Computed values

dhcp Co(0001) surface, 6.0 Å slab by GGA-PBE => net magnetic moment 1.6 μB/atom
FeCoB(110) surface (Fmmm), 5.3 Å slab by r²SCAN => net magnetic moment 1.2 μB/atom
bcc Fe(001) surface (Im-3m), 5.7 Å slab by GGA-PBE => net magnetic moment 2.7 μB/atom
Fe3Co2Ni(100) surface (Cmmm), 7.8 Å slab by GGA-PBE => net magnetic moment 2.1 μB/atom
NiAu(001) surface (C2/m), 4.3 Å slab by GGA-PBEsol => net magnetic moment 0.3 μB/atom
Co10Ag3Pd (Pm) by GGA-PBE => net magnetic moment 1.2 μB/atom
CrSBr, 2D sheet by r²SCAN => net magnetic moment 1.0 μB/atom
Pd2Ni3 (C2/m), (100) surface, 7.4 Å film by GGA-PBEsol => net magnetic moment 0.6 μB/atom